Calculated properties

| compound | theory | remark | hole effective mass (harmonic mean over directions) [mₑ] |
|---|---|---|---|
| murdochite-type Mg₆MnO₈ | PBEsol | doubtful | 5.639 |